First-principles data

Within HSE06, the (100) facet of SrAg2GaS4 in I-42m (10.1 Å slab) is found to have a calculated band gap of 0.00 eV. Ti3Pd5 in P4/mmm was studied in optB88-vdW, where its density of states within about 0.4 eV of the Fermi energy equals 0.815 states/eV per atom. Palladium on the rhodium site (PdRh) (site 1 of 2) in Rh3Ni2CuAl6 in C2/m (1/9 substitution) was studied in r2SCAN, where its ΔE_sub equals 0.54 eV. Within vdW-DF2, bismuth on the antimony site (BiSb) in LaAuSb in P6_3/mmc (1/12 substitution) is found to have a calculated HOMO-LUMO energy gap ΔEHL of 0.000 eV. Silver on the titanium site (AgTi) in cubic titanium trialuminide (1/8 substitution) was studied in BEEF-vdW, where its density of states within about 0.4 eV of the Fermi energy equals 0.508 states/eV per atom. Within r2SCAN, Zn substituting for Li in LiScTi2O6 in Pmc21 (1 in 4) is found to have a ΔE_sub of 2.82 eV. magnetite (iron(II,III) oxide) in Fd-3m was studied in HSE03, where its highest spin magnetic moment among all atomic sites equals 4.016 μ_B. Experiment gives it an ordered moment of 3.82 μB (for Fe, A site, polarized neutron diffraction). Silicon on the tin site (SiSn) in delta-AuSn (6.25% Si substitution) was studied in HSEsol, where its density of states within about 0.4 eV of the Fermi energy equals 0.258 states/eV per atom.